Q: What does DD-PBE0 on HSE06 geometries give for O-site N (NO) in tetragonal rutile SnO2 (charge +1, spin 1, about Cs symmetry, nucleus: Sn with 6 O at 2.06 to 2.08 Å, 3.6 Å from the atom with the most spin) (remark: this charge is never the stable one)?
A: The spin density integrated over the atom's Voronoi cell is -0.002 electrons.

Task: estimate the HSE06 result for a H interstitial defect (H(i)) in alpha-quartz GeO2 (charge 0, spin 1/2, about C1 symmetry, nucleus: Ge with 3 O at 1.78 to 1.82 Å, with the most spin) (remark: this charge is never the stable one).
Answer: spin density integrated over the atom's Voronoi cell 0.470 electrons, PAW-sphere s spin population of the atom 0.225 electrons, p-projected spin magnetization within the atom's PAW sphere 0.135 electrons and d contribution to the site's PAW-sphere spin magnetisation 0.005 electrons

Task: estimate the transition-state theory on r²SCAN+rVV10 result for a single Cu adatom on two layers of pseudomorphic Ir on Ru(0001) (remark: not checked against measurements; the program warned about an electronic state; the added element's arrangement is assumed).
Answer: hopping rate per path in the easiest direction at 25 °C 4.4e+09 s⁻¹, hopping rate per path in the easiest direction at 100 °C 1.5e+10 s⁻¹ and hopping rate per path in the easiest direction at 250 °C 6.4e+10 s⁻¹

Q: What does ωB97M-V/C-PCM//B3LYP-D4 give for acid-promoted hydrolysis of the Si–C linkage in Si(OH)3–CH2SiH3 (model compound for SiC or SiCO) with aqueous H3O⁺ (4 further explicit waters, etchant at 1 mol/L, direct path with no adduct) (remark: this method missed its lab check; probably too high, as the hydronium must stay beside the bond)?
A: The ΔG‡ at 25 °C (maximum rise in G from the reactants or any prior minimum) is 156.8 kJ/mol and the log10 of the per-bond transition state theory rate in s⁻¹ at 25 °C in 1 M etchant is -14.7.